| crystal | system | method | result |
|---|---|---|---|
| gaseous Ga(NCO)3 | name: tris(isocyanato)gallium | ωB97X-D3(BJ) | Ga-N distance (center to ligand) 1.810 Å; N-Ga-N angle 120 degrees |
| the second transition state in the aqueous cleavage of the Ga-N bond of Ga(OH)2(H2O)-NHGa(OH)2(H2O) (a cluster model of GaN) by H2PO4⁻ | 3 further explicit waters, etchant at 1 mol/L, a path on which the metal first binds the new group; at this point: Ga-N breaks | B3LYP-D4/C-PCM | Ga-N distance (bond to the leaving group) 2.852 Å; magnitude of the imaginary frequency 153 cm-1 |